Computed values

beta-gallium oxide, W substitutional on Ga (W_Ga), charge 0, spin 3/2, on the Ga site with 6 O at a mean 2.00 Å, about Cs symmetry | HSE | net spin on all the Ga atoms 0.09 electrons | net spin on all the O atoms 0.61 electrons | net spin on all the W atoms 2.30 electrons
gallium nitride, K substitutional on Ga (K_Ga), charge +1, spin 3/2, about Cs symmetry | r²SCAN on HSE06 geometries (remark: a state with opposed spins is lower; the ground state is unsure) | net spin on all the Ga atoms -0.07 electrons | net spin on all the K atoms 0.11 electrons | net spin on all the N atoms 2.96 electrons